DFT results

LAK with a full core hole on r2SCAN geometries gives the O atom (of those within 4 Å) whose 1s level changes most at an O vacancy (charge +2) in amorphous In-Ga-Zn oxide (In:Ga:Zn = 1:3:2) (remark: such values missed their lab check; a learned potential made the glass; some sites include a lasting rearrangement of the glass) an O K-edge NEXAFS centroid position (528 to 548 eV, broadened by 1 eV, energy axis calibrated on the experimental ZnO peak, mean of the 3 absorbing sites with a first coordination shell of 1 In, 1 Ga and 1 Zn) of 538.32 eV, an O K-edge NEXAFS centroid position (528 to 548 eV, broadened by 1 eV, energy axis calibrated on the experimental ZnO peak, mean of the 3 absorbing sites with a first coordination shell of 1 In, 1 Ga and 2 Zn) of 538.40 eV, an O K-edge XAS onset shift vs. the same atom without the defect (mean of 33 sites) of -0.17 eV, an edge-onset shift ΔE in the O K-edge absorption spectrum versus the same atom in the defect-free host, lowest of 33 sites of -1.45 eV, a chemical shift of the O K absorption edge onset relative to the same atom with no defect (top of the range over 33 sites) of 0.75 eV and a site-to-site variation in the shift of the oxygen K-edge onset (1σ, 33 sites) of 0.55 eV.
LAK with a full core hole on r2SCAN geometries gives the O atom (of those within 4 Å) whose 1s level changes most at an O vacancy (charge +2) in amorphous In-Ga-Zn oxide (In:Ga:Zn = 1:4:1) (remark: such values missed their lab check; a learned potential made the glass; most sites include a lasting rearrangement of the glass) a center of gravity of the O K-edge absorption spectrum between 528 and 548 eV (broadened by 1 eV, calibrated against the measured peak of ZnO, highest of 34 sites) of 539.21 eV, an O K-edge centroid scatter (1σ, 34 sites) of 0.30 eV, a spectral centroid Ec of the O K-edge absorption over 528–548 eV at 1 eV broadening, calibrated using the measured ZnO peak and averaged over the 4 sites with 2 Ga + 1 Zn coordination of 538.67 eV, a spectral center of mass of the oxygen K-edge XAS within 528–548 eV, after 1 eV broadening and alignment to the measured ZnO peak, mean over the 11 oxygen sites 3-fold coordinated by gallium of 538.75 eV, a spectral centroid Ec of the O K-edge absorption over 528–548 eV at 1 eV broadening, calibrated using the measured ZnO peak and averaged over the 3 sites with 1 Ga + 2 Zn coordination of 538.60 eV and a spectral centroid Ec of the O K-edge absorption over 528–548 eV at 1 eV broadening, calibrated using the measured ZnO peak and averaged over the 3 sites with 2 In + 2 Ga coordination of 538.48 eV.